Computed values

Crystal, Theory, Remark, "E_ads (vs. isolated atom, negative = bound) [eV]"
one Ir atom adsorbed on (2×1)-O/Mo(110) with 1/2 ML O at 3-fold hollow sites, rev-vdW-DF2, "the same calculation in r2SCAN+rVV10 missed its lab check on metal adatoms; the adatom is metastable, as it's lower once it enters or rearranges the surface", -6.107
"a single Ta adatom on bare Si(100), with buckled dimers (p(2×2))", rev-vdW-DF2, the same calculation in r2SCAN+rVV10 missed its lab check on metal adatoms, -6.586
a single W adatom on Cu(110), RPBE, "the same calculation in r2SCAN+rVV10 missed its lab check on metal adatoms; the adatom is metastable, as it's lower once it enters or rearranges the surface; functionals disagree on its spin", -3.504
one Ru adatom on the W(110) surface biaxially compressed by 1.5%, DFT-PBEsol, the same calculation in r2SCAN+rVV10 missed its lab check on metal adatoms, -7.578
"Rh adatom on Ru(2 ML)/Rh(111), pseudomorphic", DFT-PBEsol, the same calculation in r2SCAN+rVV10 missed its lab check on metal adatoms; the added element's arrangement is assumed, -5.740
one adsorbed Ru atom on an Nb(100) substrate, DFT-PBEsol, the same calculation in r2SCAN+rVV10 missed its lab check on metal adatoms, -8.443
one Co adatom on the Ru(0001) surface biaxially compressed by 3%, r2SCAN+rVV10, this method missed its lab check on metal adatoms, -3.920
one adsorbed Mo atom on an Co(0001) substrate, RPBE, the same calculation in r2SCAN+rVV10 missed its lab check on metal adatoms; functionals disagree on its spin, -3.409
one adsorbed W atom on an Ag(111) substrate, DFT-PBEsol, the same calculation in r2SCAN+rVV10 missed its lab check on metal adatoms, -2.745
a single Nb adatom on two layers of pseudomorphic Nb on Ta(110), DFT-PBEsol, the same calculation in r2SCAN+rVV10 missed its lab check on metal adatoms; functionals disagree on its spin; the added element's arrangement is assumed, -6.125
single Cu adatom on bare wurtzite ZnO(10-10), r2SCAN+rVV10, this method missed its lab check on metal adatoms, -2.105
single Pd adatom on clean GaN(10-10), rev-vdW-DF2, the same calculation in r2SCAN+rVV10 missed its lab check on metal adatoms, -2.710
one adsorbed Ni atom on an Ir(111) substrate, r2SCAN+rVV10, this method missed its lab check on metal adatoms; functionals disagree on its spin, -4.063
a single In adatom on bare InP(110), rev-vdW-DF2, the same calculation in r2SCAN+rVV10 missed its lab check on metal adatoms, -1.979
"Ag adatom on Ag(1 ML)/Pt(111), pseudomorphic", DFT-PBEsol, the same calculation in r2SCAN+rVV10 missed its lab check on metal adatoms; the added element's arrangement is assumed, -2.486
a single Ag adatom on bare β-Mo2N(001), r2SCAN+rVV10, this method missed its lab check on metal adatoms; the slab's magnetism may be an artefact, -2.832
adsorbed Sn monomer on graphene, DFT-PBEsol, the same calculation in r2SCAN+rVV10 missed its lab check on metal adatoms, -0.456
single Mo adatom on clean TaC(100), rev-vdW-DF2, the same calculation in r2SCAN+rVV10 missed its lab check on metal adatoms, -3.747
a single Cu adatom on monolayer WSe2, HSE06+D3(BJ)//r2SCAN+rVV10, the same calculation in r2SCAN+rVV10 missed its lab check on metal adatoms, -1.053
"single Cu adatom on bare α-quartz SiO2(0001), closed by siloxane bridges", HSE06+D3(BJ)//r2SCAN+rVV10, the same calculation in r2SCAN+rVV10 missed its lab check on metal adatoms, -0.119
one adsorbed Ru atom on an Os(0001) substrate, RPBE, the same calculation in r2SCAN+rVV10 missed its lab check on metal adatoms; functionals disagree on its spin, -5.166
one adsorbed Ag atom on an Al(111) substrate, r2SCAN+rVV10, this method missed its lab check on metal adatoms, -2.394
one adsorbed Co atom on an Au(111) substrate, RPBE, the same calculation in r2SCAN+rVV10 missed its lab check on metal adatoms, -2.337
single Fe adatom on clean TiN(100), r2SCAN+rVV10, this method missed its lab check on metal adatoms; the program warned about an electronic state, -2.576
single Ir adatom on clean RuAl(110), rev-vdW-DF2, the same calculation in r2SCAN+rVV10 missed its lab check on metal adatoms, -6.353